{"formula": "ZnTi0.875Ge0.125O3", "sg": "R-3", "case": "random alloy", "xc": "HSE06 hybrid DFT", "calculated bandgap [eV]": 4.8}
{"formula": "triclinic ordered In0.25Ga1.75O3", "sg": "P-1", "case": "hydrogen interstitial, defect formation energy minimized over growth conditions", "xc": "r2SCAN with HSE06 band edges", "ΔH_f (E_F = E_VBM + E_g/2) [eV]": -0.25}
{"formula": "diamond cubic Si", "sg": "Fd-3m", "case": "aluminum-cobalt pair (Al_Si–Co_i)", "xc": "r2SCAN meta-GGA", "association energy ((Al_Si–Co_i)⁰ formed from Al_Si¹⁻ + Co_i¹⁺, isolated defects minus complex) [eV]": 0.66}
{"formula": "cubic ZnCr2Te4 (111) surface", "sg": "Fd-3m", "case": "top layer Cr, then Zn", "xc": "r2SCAN+rVV10", "vacuum work function [eV]": 3.7}